First-principles data

| Compound | Space group | System | Theory | Remark | Result |
|---|---|---|---|---|---|
| MnPd14Ga | P4/mmm, no. 123 | point defect H_{i}^0, 32-atom cell, chemical potentials of the pure elements | r²SCAN | - | energy of formation -0.10 eV |
| Y2NBi | P4/nmm, no. 129 | - | MACE-MPA-0 (machine-learned potential) | - | Voigt–Reuss–Hill shear modulus 32.51 GPa; Young's modulus (Voigt–Reuss–Hill average) 85.59 GPa; stiffness matrix element C11 126.0 GPa; stiffness matrix element C12 103.6 GPa; stiffness matrix element C13 27.03 GPa; stiffness matrix element C33 140.9 GPa |
| Pd2B | Pnnm, no. 58 | point defect Zn_{Pd}, site fraction 1/16 | r²SCAN | - | ΔE_sub 1.11 eV |
| NiAl5 | P4/mmm, no. 123 | - | LDA | doubtful: it includes the strain energy of another functional's geometry | ΔH_f -0.22 eV/atom |
| NaAgN2O4 | Fdd2, no. 43 | point defect V_{O}^0 (3-fold site), supercell of 32 atoms | r²SCAN | - | calculated widest DOS gap near the Fermi level E_F 0.957 eV; calculated energy of the lowest unoccupied state relative to the highest occupied state 0.957 eV |
| TiAlTa2C4 | P2/m, no. 10 | point defect Ta_{Ti}^0, supercell of 32 atoms | rev-vdW-DF2 | - | near-Fermi-level density of states (DOS, window half-width ≈ 0.4 eV) 0.248 states/eV per atom |
| CrSeI | Pmmn, no. 59 | 2D sheet, 1L | PBEsol+DMFT | - | maximum PM-phase persistent d-shell moment 3.276 μ_B; maximum equal-time d-shell moment 3.473 μ_B |
| In2Se5 | I4/m | (100) surface, 7.3 Å film | GGA-PBEsol | - | E_vac − E_VBM 5.95 eV |
| Pb6SnTe7 | R-3, no. 148 | point defect P_{Te} (next to 5 Pb and 1 Sn), site fraction 1/14 | HSE | doubtful: the cells may differ in a second way, such as a distortion that only some of them made, so their differences needn't come from the stated change | calculated widest DOS gap near the Fermi level E_F 0.910 eV |
| Sr2MnCu3As4 | P-4m2, no. 115 | - | GGA-PBEsol | not the ground state | near-Fermi-level density of states (DOS, window half-width ≈ 0.4 eV) 0.359 states/eV per atom; spin polarization near E_F -15.97 %; maximum site-projected spin moment 3.702 μ_B |
| Sr2Cu6As5 | I4/mmm | (101) surface, 4.1 Å film | r2SCAN+rVV10+SOC | - | near-Fermi-level density of states (DOS, window half-width ≈ 0.2 eV) 0.246 states/eV per atom |
| RhCu | P4/nmm, no. 129 | point defect V_{Cu}^0, rhodium-rich, 32 atoms/cell | GGA-PBEsol | - | energy of formation 1.58 eV |
| In3Se | R-3m, no. 166 | (10-10) surface plane, 5.7 Å thick | HSE | - | calculated energy band gap 0.00 eV |
| Ti2V2GeSi | P4mm, no. 99 | point defect Nb_{V}, site fraction 1/8 | r²SCAN | - | near-Fermi-level density of states (DOS, window half-width ≈ 0.4 eV) 0.553 states/eV per atom |
| SrCaMgP2 | Cmc21 | - | PET-OMAD-S (machine-learned potential) | - | incompressibility 45 GPa |
| GeSi6 | R-3m, no. 166 | point defect Cu_{i}^0, supercell of 42 atoms | HSE | - | calculated widest DOS gap near the Fermi level E_F 0.587 eV; calculated energy of the lowest unoccupied state relative to the highest occupied state 0.000 eV |
| BaSrPbS4 | P21/m, no. 11 | - | HSE | - | median of the optical transition energies 6.553 eV |
| Mg2SiO4 | Cmc21, no. 36 | point defect Se_{Mg} (6-fold site), site fraction 1/20 | GGA-PBEsol | - | ΔE_sub 7.72 eV |
| LiRuO3 | Pnma, no. 62 | (0 0 1) surface plane, 10.0 Å thick | r²SCAN | - | WF 5.80 eV |
| InGa3Al2As2Sb4 | P1, no. 1 | - | HSE | - | median of the optical transition energies 4.030 eV |
| HfZrN2 | P-6m2 | Ta substituting for Hf, 25% Ta | HSE | - | near-Fermi-level density of states (DOS, window half-width ≈ 0.4 eV) 0.224 states/eV per atom |
| In5PAsSb3 | Imm2 | (010) surface, 4.5 Å film | HSE | - | calculated energy band gap 1.41 eV |
| Sb2AsTeS | C2/m, no. 12 | - | PBEsol+D3(BJ) | - | calculated energy band gap 0.00 eV |
| AuNiBi2 | P-3m1, no. 164 | (10-10) surface plane, 3.8 Å thick | r2SCAN+rVV10 | - | calculated energy band gap 0.00 eV |
| BaIrRhP2 | I-4m2, no. 119 | (1 0 0) surface plane, 7.8 Å thick | GGA-PBEsol | - | calculated energy band gap 0.00 eV |
| Sr4Nb3O10 | I4/mmm | Ba substituting for Sr (9-fold site), 1 in 8 | rev-vdW-DF2 | doubtful: it includes the strain energy of another functional's geometry | ΔE_sub 0.29 eV |
| V4Ru4Ir5 | I4/m, no. 87 | (1 0 0) surface plane, 9.7 Å thick | r²SCAN | - | average nearest-neighbor distance 2.484 Å; slab thickness between the outermost nuclei 8.968 Å; shortest nearest-neighbor distance 2.423 Å |
| SnGe14C | P3m1, no. 156 | point defect C_{i}^0, supercell of 48 atoms | GFN1-xTB (tight binding) | - | near-Fermi-level density of states (DOS, window half-width ≈ 0.4 eV) 0.114 states/eV per atom |
| TiMnS4 | P2/m, no. 10 | 2D sheet, 1L | r²SCAN | - | magnetic moment per atom 0.50 μ_B/atom |
| CaPdIn5 | P4/mmm, no. 123 | point defect N_{i}^0, supercell of 28 atoms | r²SCAN | - | near-Fermi-level density of states (DOS, window half-width ≈ 0.4 eV) 0.350 states/eV per atom |
| Mn6Co5Ga | Cmmm | - | GGA-PBEsol | - | lowest q = 0 optical phonon frequency ν_opt (minus sign if imaginary) 112.3 cm^-1 |
| CaBiO3 | P21/c, no. 14 | - | HSE | - | calculated smallest direct gap 2.458 eV |